Crystal & Symmetry & Theory & Minimum optical phonon frequency ω_min at the Γ point (imaginary modes negative) [1/cm] \\
\hline
AgPt3Ca4 & R-3m, no. 166 & MACE-MPA-0 (machine-learned potential) & 48.30 \\
SnAg2RaSe4 & I222, no. 23 & PET-MAD-S 1.6 (machine-learned potential) & 33.31 \\
ordered In1.5Al0.5O3 & P-6m2, no. 187 & SevenNet-0 (machine-learned potential) & 70.33 \\
SnRhRuY & F-43m, no. 216 & PET-MAD-S 1.6 (machine-learned potential) & 150.8 \\
RhTa & P4/nmm, no. 129 & SevenNet-0 (machine-learned potential) & 92.71 \\
In3Al2N2P3 & Imm2 & PBEsol & 53.41 \\
AgPd2Sb & Fm-3m, no. 225 & PBEsol & 116.4 \\
CuAgMg & P4/nmm, no. 129 & PBEsol & 82.45 \\
Cu5Co2 & I4/mmm, no. 139 & MACE-MPA-0 (machine-learned potential) & 75.68 \\
ZnNiPt2 & I4/mmm, no. 139 & MACE-MPA-0 (machine-learned potential) & 93.56 \\
Co5Cr & Cm, no. 8 & MEAM (force field) & 114.3 \\
Ti4Ru5Sn & P4/mmm & PET-OMat-S (machine-learned potential) & 65.46 \\
RhNaSe2 & R-3m, no. 166 & PET-OMat-S (machine-learned potential) & 105.6 \\
La2CoMnO6 & R-3 & PBEsol & 36.97 \\
CaPdAgSi2 & I-4m2 & PET-OMAD-S (machine-learned potential) & 106.2 \\
Co3ZrSc2 & P4/mmm, no. 123 & PBEsol & 92.06 \\
CuAuLa2 & Pmn21, no. 31 & SevenNet-l3i5 (machine-learned potential) & 39.33 \\
AuFe2Zr3 & P4/mmm, no. 123 & MACE-MPA-0 (machine-learned potential) & 38.15 \\
LaAu3Ge & Cm & PET-OMat-S (machine-learned potential) & 37.64 \\
Al5PtCo4 & P4/mmm, no. 123 & r²SCAN & 63.02 \\
Pt2NbMg & P4/mmm, no. 123 & PET-OMat-S (machine-learned potential) & 86.96 \\
CoRhSrSi2 & I-4m2, no. 119 & PET-OMat-S (machine-learned potential) & 139.7 \\
In2Ga3P4As & Cm & PBEsol & 52.86 \\
Pd4La2P3 & I-4m2, no. 119 & MACE-MPA-0 (machine-learned potential) & 56.87 \\